Calculated properties

[PBEsol] Ac2ZnMnO6 (C2/m), neutral Mn_{Ac} defect, cell size N_atoms = 30: total magnetic moment per cell = 13 μ_B, max. atomic spin moment ms = 3.296 μ_B